Computed values

Q: What does HSE06 give for Y on Zr's site next to Y on Zr's site in monoclinic ZrO2 [P21/c] (remark: the host may rearrange around Y_Zr–Y_Zr(+2); the host may rearrange around Y_Zr(+1))?
A: The complex binding energy for (Y_{Zr}-Y_{Zr})^{2+} from Y_{Zr}^{+} + Y_{Zr}^{+} (positive means attraction) is 1.22 eV.

Q: What does r2SCAN give for a nearest-neighbor N_{O}–Zr_{La} pair in A-La2O3?
A: The complex binding energy for (N_{O}-Zr_{La})^{0} from N_{O}^{-} + Zr_{La}^{+} (positive means attraction) is 0.51 eV and the complex binding energy for (N_{O}-Zr_{La})^{2-} from N_{O}^{-} + Zr_{La}^{-} (positive means attraction) is 0.23 eV.

Task: estimate the HSE06 result for a nearest-neighbor Al_{Hf}–Mg_{Hf} pair in ordered Hf0.5Zr0.5O2 [No. 7] (compositionally ordered alloy) (remark: the host may rearrange around Al_Hf–Mg_Hf(0); the host may rearrange around Mg_Hf(0)).
Answer: complex binding energy for (Al_{Hf}-Mg_{Hf})^{0} from Al_{Hf}^{0} + Mg_{Hf}^{0} (positive means attraction) 1.49 eV

Q: What does HSE06 give for a nearest-neighbor H_{i}–H_{i} pair in 2H-WSe2 [No. 194]?
A: The complex binding energy for p-type limit, EF = Ev (positive means attraction) is -0.35 eV, the complex binding energy for EF = Ev + Eg/2 (positive means attraction) is 0.96 eV, the complex binding energy for n-type limit, EF = Ec (positive means attraction) is 1.86 eV and the complex binding energy for neutral pair from neutral constituents (positive means attraction) is 1.86 eV.

Q: What does r2SCAN give for a nearest-neighbor C_{O}–Ga_{Si} pair in low quartz (SiO2) (remark: C_O–Ga_Si(-3) may not be converged; C_O–Ga_Si can rearrange into a lower defect)?
A: The complex binding energy for (C_{O}-Ga_{Si})^{3-} from C_{O}^{2-} + Ga_{Si}^{-} (positive means attraction) is -1.38 eV.

Q: What does HSE06 give for a nearest-neighbor Hf_{Si}–Mg_{Si} pair in beta-Si3N4?
A: The complex binding energy for (Hf_{Si}-Mg_{Si})^{0} from Hf_{Si}^{0} + Mg_{Si}^{0} (positive means attraction) is 0.47 eV, the complex binding energy for (Hf_{Si}-Mg_{Si})^{-} from Hf_{Si}^{0} + Mg_{Si}^{-} (positive means attraction) is 0.20 eV and the complex binding energy for (Hf_{Si}-Mg_{Si})^{2-} from Hf_{Si}^{0} + Mg_{Si}^{2-} (positive means attraction) is 0.05 eV.

Task: estimate the HSE06 result for O on C's site next to P on Si's site in 4H-SiC [P63mc].
Answer: complex binding energy for (O_{C}-P_{Si})^{3+} from O_{C}^{2+} + P_{Si}^{+} (positive means attraction) -1.71 eV, complex binding energy for (O_{C}-P_{Si})^{2+} from O_{C}^{+} + P_{Si}^{+} (positive means attraction) 0.17 eV and complex binding energy for (O_{C}-P_{Si})^{+} from O_{C}^{0} + P_{Si}^{+} (positive means attraction) 1.57 eV

Q: What does HSE06 give for Si on Al's site next to interstitial H in α-Al2O3 [R-3c] (remark: Si_Al–H_i(-2) has rearranged away from the named sites; some electrons of Si_Al(-3) may be the host's own)?
A: The complex binding energy for n-type limit, EF = Ec (positive means attraction) is 0.96 eV.

Q: What does r2SCAN give for a nearest-neighbor Li_{Zn}–W_{In} pair in ZnGaInO4 [No. 10] (compositionally ordered alloy)?
A: The complex binding energy for (Li_{Zn}-W_{In})^{+} from Li_{Zn}^{-} + W_{In}^{2+} (positive means attraction) is 0.73 eV and the complex binding energy for (Li_{Zn}-W_{In})^{0} from Li_{Zn}^{-} + W_{In}^{+} (positive means attraction) is 0.38 eV.

Q: What does HSE06 give for a nearest-neighbor F_{O}–La_{Hf} pair in monoclinic HfO2?
A: The complex binding energy for EF = Ev + Eg/2 (positive means attraction) is 0.54 eV, the complex binding energy for n-type limit, EF = Ec (positive means attraction) is 0.58 eV and the complex binding energy for neutral pair from neutral constituents (positive means attraction) is 5.32 eV.

Task: estimate the HSE06 result for a nearest-neighbor V_{O}–V_{Si} pair in hafnon (HfSiO4) (remark: v_O–v_Si(+2) can rearrange into a lower defect; the host may rearrange around v_O–v_Si(+2); v_O–v_Si can rearrange into a lower defect; v_Si(0) can rearrange into a lower defect; v_Si can rearrange into a lower defect).
Answer: complex binding energy for (V_{O}-V_{Si})^{2+} from V_{O}^{2+} + V_{Si}^{0} (positive means attraction) 3.51 eV

Q: What does r2SCAN give for a nearest-neighbor N_{S}–Nb_{W} pair in 2H-WS2?
A: The complex binding energy for (N_{S}-Nb_{W})^{-} from N_{S}^{0} + Nb_{W}^{-} (positive means attraction) is -0.09 eV and the complex binding energy for (N_{S}-Nb_{W})^{2-} from N_{S}^{-} + Nb_{W}^{-} (positive means attraction) is -0.59 eV.

Q: What does r2SCAN give for a nearest-neighbor Ge_{Ga}–Ge_{Ga} pair in β-Ga2O3?
A: The complex binding energy for (Ge_{Ga}-Ge_{Ga})^{2+} from Ge_{Ga}^{+} + Ge_{Ga}^{+} (positive means attraction) is -0.33 eV.

Q: What does HSE06 give for C on Si's site next to Sn on Ge's site in zinc-blende SiGe [F-43m] (an ordered alloy) (remark: C_Si–Sn_Ge(0) can rearrange into a lower defect; C_Si(0) can rearrange into a lower defect; Sn_Ge(0) can rearrange into a lower defect)?
A: The complex binding energy for p-type limit, EF = Ev (positive means attraction) is 0.35 eV, the complex binding energy for EF = Ev + Eg/2 (positive means attraction) is 0.35 eV, the complex binding energy for n-type limit, EF = Ec (positive means attraction) is 0.35 eV and the complex binding energy for neutral pair from neutral constituents (positive means attraction) is 0.35 eV.

Q: What does HSE06 give for O on As's site next to Se on As's site in zinc-blende GaAs [F-43m] (remark: the host may rearrange around O_As–Se_As(0))?
A: The complex binding energy for EF = Ev + Eg/2 (positive means attraction) is 0.26 eV and the complex binding energy for neutral pair from neutral constituents (positive means attraction) is 1.30 eV.

Task: estimate the r2SCAN result for a nearest-neighbor Cl_{S}–Na_{Zn} pair in zinc blende ZnS [No. 216].
Answer: complex binding energy for (Cl_{S}-Na_{Zn})^{0} from Cl_{S}^{+} + Na_{Zn}^{-} (positive means attraction) 0.90 eV